Calculated properties

## wurtzite Al₀.₆₇Sc₀.₃₃N doped with 8.33% Y on the cation sites, (0001) film at +3% biaxial strain, one quasi-random Al28Sc16Y4N48 cell, single domain
r²SCAN results
remark: the same calculation in r2SCAN+rVV10 missed its lab check; functionals disagree widely
effective thin-film piezoelectric coefficient d33,f (substrate-clamped, along the surface normal): 26.25 pm/V